Calculated properties

[HSE06-D3(BJ)//r²SCAN+rVV10 with a CCSD(T) cluster correction] hydrogen-terminated silicon (110) with one Si-H bond per top-layer atom, etch step (*Si)(*SiH)2SiCl + H2O(g) → (*Si)(*SiH)SiCl(OH) + *SiH2 (H2O breaking the Si-Si chain bond), 1.25 nm² surface cell (remark: not checked against measurements): energy of adsorption before reaction (negative = favourable) = -0.15 eV, ΔE (separated reactants → product) = 0.59 eV
[HSE06-D3(BJ)//r²SCAN+rVV10 with a CCSD(T) cluster correction] SiO2(101) (α-cristobalite, 4.9 single silanols/nm²), reaction O-H* + Si2H6 → O-SiH2(SiH3)* + H2 (first ligand exchange), 1.63 nm² supercell (remark: not checked against measurements): pre-reaction adsorption energy (negative = energetically favorable) = -0.41 eV, energy of reaction ΔEr (reactants and products both separated) = -1.04 eV, energy of the adsorbed products relative to the separated reactants, prior to desorption = -1.11 eV, gaseous product desorption energy = 0.07 eV